Calculated properties

Compound & System & Method & Remark & Binding energy E$_b$ of the gallium 2p3/2 level with respect to the vacuum level of the surface without adsorbates (calibrated to one measured line) [eV] \\
\hline
bare GaN(10-10) & surface Ga atom (bonded to 3 N, and to C of the adsorbate; 0.1 Å above the adsorbate-free surface's top heavy atom) beside intact adsorbed CO, coverage 1.01 per nm² & HSE06 ΔSCF on r2SCAN+rVV10 geometries & its lab check passed, but had no case like this; its calibration, in a metal, may not carry over & 1121.95 \\
amorphous InGaZnO$_4$ bearing 6.9 OH groups per square nanometer & surface Ga atom (bonded to 4 O, and to O of the adsorbate; 1.0 Å below the adsorbate-free surface's top heavy atom) beside the adsorbed product of the step O-Ti(OiPr)3* + H2O → O-Ti(OH)(OiPr)2* + iPrOH (earlier: Ti(OiPr)4 binds at O-H and loses OiPr as iPrOH), coverage 0.86 per nm² & PBEsol ΔSCF on r2SCAN+rVV10 geometries & its lab check passed, but had no case like this; one small patch, and a learned potential made the glass; the surface is metastable, as it has a lower form; its calibration, in a metal, may not carry over; the product may have lower forms & 1121.79 \\
Si(100)-(2×1) with every dimer capped by one OH and one H, the OH groups aligned on one side of the row & Ga atom (bonded to 3 Cl, and to O of the surface) of intact adsorbed GaCl3, coverage 0.85 per nm² & PBEsol ΔSCF on r2SCAN+rVV10 geometries & its lab check passed, but had no case like this; the surface is metastable, as it has a lower form; its calibration, in a metal, may not carry over & 1122.97 \\
bare (010) β-Ga$_2$O$_3$ & surface Ga atom (bonded to H and 3 O; level with the adsorbate-free surface's top heavy atom) beside reacted SiH(NMe2)3 (split into C4H12N2Si (on Ga and O), H (on Ga) and C2H6N (on Ga)), coverage 0.73 per nm² & PBEsol ΔSCF on r2SCAN+rVV10 geometries & its lab check passed, but had no case like this; the surface is metastable, as it has a lower form; its calibration, in a metal, may not carry over; other products may be lower & 1122.05 \\